Calculated properties

r2SCAN run on low-density amorphous InGaZnO4 (5.53 g/cm³), Ga atom (bonded to 4 O; 3.29 Å from the defect) at interstitial H (charge -1; as H on metal; nearest metals Zn at 1.7 Å, Zn at 1.7 Å, Ga at 3.3 Å, Zn at 3.5 Å and In at 3.7 Å) (remark: not checked against measurements; a learned potential made the glass; usually not the lowest form at this charge; without the cell's charged background, about 0.2 eV higher per unit of positive charge; with the core hole its sign may differ) finished: initial-state Ga 1s binding-energy shift (relative to its element's mean in the defect-free film) = -0.72 eV, initial-state Ga 1s binding-energy shift (relative to the same atom without the defect) = -0.36 eV